First-principles data

Crystal	Space group	Theory	Remark	Formation energy from the elements [eV/atom]	expt.
Cd5Se3Te2	Imm2	HSE06 hybrid DFT	-	-0.69	-
Zr2HfTi3O2	Imm2	r2SCAN meta-GGA	-	-1.53	-
Co4 Rh1	No. 87	DFT (PBEsol)	-	0.06	-
Na2CdSnSeS3	P1	r2SCAN+D3(BJ)	doubtful: it includes the strain energy of another functional's geometry	-0.98	-
C1 Nb1 Sn1 Ti1	No. 164	r2SCAN+rVV10	-	-0.70	-
ordered AgIn0.5Al0.5TeSe	No. 1	HSE06 hybrid DFT	-	-0.55	-
ordered CuIn0.5Ga0.5Se2	No. 121	DFT-LDA	-	-0.44	-
Mo1 Ru1 Ta1 W1	No. 99	DFT (PBEsol)	-	-0.10	-
Cd1 Ge1 K2 S4	No. 82	SevenNet-0+D3(BJ) (machine-learned potential)	-	-0.96	-
K1 O4 S1	No. 2	DFT (PBEsol)	-	-1.56	formation enthalpy = -1916.1 kJ/mol for K2S2O8 (298 K)
L12 TaRh3	-	HSE06 hybrid DFT	-	-0.81	-
C2 N1 Ti3	No. 139	DFT-LDA	-	-1.41	-
Ni1 Pt1 Ti2	No. 99	DFT-LDA	-	-0.56	-
ordered Hf0.5Zr2.5Rh2Cu	No. 107	DFT-LDA	doubtful: it includes the strain energy of another functional's geometry	-0.54	-
Ag6 Al1 Zn1	No. 187	r2SCAN meta-GGA	-	-0.02	-
LaIrAl3	I4mm	HSE06 hybrid DFT	-	-0.79	-